| Crystal | Space group | Method | Result |
|---|---|---|---|
| PaSeCl₂ | P2₁/m, #11 | r²SCAN+rVV10 shifted to the HSE06 gap | n∞ 2.03; optical permittivity ε_opt 4.13; RI at 589 nm 2.11; birefringence Δn at long wavelengths 0.139; birefringence Δn at 589 nm 0.159; absorption threshold for vertical transitions at α = 1 μm⁻¹ 2.64 eV |
| RbLuO₂ | P6₃/mmc, #194 | r²SCAN shifted to the HSE06 gap | n∞ 1.86; optical permittivity ε_opt 3.46; RI at 589 nm 1.89; birefringence Δn at long wavelengths 0.053; birefringence Δn at 589 nm 0.056; Abbe value 43 |
| Cs2TlPb2F7 | C2/m | r²SCAN shifted to the HSE06 gap | n∞ 1.71; optical permittivity ε_opt 2.92; RI at 589 nm 1.74; birefringence Δn at long wavelengths 0.020; birefringence Δn at 589 nm 0.023; Abbe value 28 |
| Ba3(AsO4)2 | R-3m | r²SCAN shifted to the HSE06 gap | n∞ 1.79; optical permittivity ε_opt 3.22; RI at 589 nm 1.81; birefringence Δn at long wavelengths 0.013; birefringence Δn at 589 nm 0.013; Abbe value 55 |